ωB97M-V/SMD//B3LYP-D4 with 12 explicit outer waters predicts that the aqueous half-reaction [AsO2(C2O4)(OH)]²⁻ + 2 H⁺ + 2 e⁻ → [AsO(C2O4)(OH)]²⁻ + H2O (ligand, in any protonation state: oxalate) (remark: the method's mean absolute error on like measurements is 0.19 V) has a standard potential E° vs. SHE of 0.43 V.